[PET-OMAD-S (machine-learned potential)] Pd2Al (C2/m): formation energy = -0.71 eV/atom